Computed values

MgHfO3 (space group No. 148), neutral hafnium self-interstitial (Hf_i), 40-atom supercell by PBEsol+SOC => total spin magnetic moment of the cell 1.98 μB, largest on-site spin moment 0.688 μB, maximum absolute local orbital moment 0.095 μB
BaGaTaO5 (space group No. 15), substitutional cadmium impurity at the gallium site (CdGa), on 1 of 4 sublattice sites by BEEF-vdW => total spin magnetic moment of the cell 0.999 μB, largest on-site spin moment 0.136 μB
wolframite-type InVO4 (space group P2/c), Mn substituting for In, 1 in 4 by LDA => total spin magnetic moment of the cell 4 μB, largest on-site spin moment 3.728 μB
Mg2CdZn3Te6 (space group No. 1), substitutional indium impurity at the magnesium site (InMg) (site 2 of 2), on 1 of 4 sublattice sites by r2SCAN+rVV10 (remark: doubtful) => total spin magnetic moment of the cell 0.331 μB, largest on-site spin moment 0.078 μB
Cd7S2Te5 (space group No. 160), substitutional copper impurity at the cadmium site (CuCd) (site 6 of 7), on 1 of 21 sublattice sites by LDA (remark: doubtful) => total spin magnetic moment of the cell 0.146 μB, largest on-site spin moment 0.034 μB
Ba2WO5 (space group No. 62), substitutional cesium impurity at the barium site (CsBa) (site 1 of 2), on 1 of 8 sublattice sites by MS0 => total spin magnetic moment of the cell 1.003 μB, largest on-site spin moment 0.269 μB
CsNiBr3 (space group No. 194), neutral missing bromine atom (VBr), 30-atom supercell by GAM => total spin magnetic moment of the cell 11 μB, largest on-site spin moment 1.326 μB
Ba2UZnO6 (space group No. 225), neutral missing oxygen atom (VO), 40-atom supercell by r2SCAN (remark: doubtful: the cell isn't fully relaxed) => total spin magnetic moment of the cell 2 μB, largest on-site spin moment 0.846 μB
Hg2Zn4S3Se3 (space group P1), neutral Zn vacancy (site 1 of 4), 24-atom cell by r2SCAN (remark: doubtful: the moment doesn't fit the electron count, so bands are partly filled on this k-mesh) => total spin magnetic moment of the cell 1.089 μB, largest on-site spin moment 0.173 μB
zero-dimensional perovskite Cs4PbBr6, substitutional bismuth impurity at the lead site (BiPb), on 1 of 4 sublattice sites by PBEsol => total spin magnetic moment of the cell 1 μB, largest on-site spin moment 0.433 μB
pyrite-type GeN2 (space group No. 205), substitutional oxygen impurity at the nitrogen site (ON), on 1 of 16 sublattice sites by PBEsol => total spin magnetic moment of the cell 1 μB, largest on-site spin moment 0.480 μB
Mg3Cd5Te8 (space group No. 6), substitutional bismuth impurity at the tellurium site (BiTe) (site 4 of 8), on 1 of 16 sublattice sites by MS0 (remark: doubtful: the moment doesn't fit the electron count, so bands are partly filled on this k-mesh) => total spin magnetic moment of the cell 0.778 μB, largest on-site spin moment 0.208 μB
Bi2Ge3O9 (space group No. 176), substitutional iron impurity at the germanium site (FeGe), on 1 of 6 sublattice sites by PBEsol => total spin magnetic moment of the cell 4 μB, largest on-site spin moment 2.808 μB
Te4O9 (space group No. 148), substitutional bromine impurity at the tellurium site (BrTe) (6-fold site), on 1 of 8 sublattice sites by MS2 => total spin magnetic moment of the cell 1 μB, largest on-site spin moment 0.155 μB
Ti2GaN (space group P63/mmc), Fe substituting for Ga, 1 in 8 by PBEsol (remark: doubtful) => total spin magnetic moment of the cell 1.354 μB
rock-salt SrO (space group Fm-3m), Br substituting for O, 1 in 16 by PBEsol+D3(BJ) (remark: doubtful: the moment doesn't fit the electron count, so bands are partly filled on this k-mesh) => total spin magnetic moment of the cell 0.777 μB, largest on-site spin moment 0.049 μB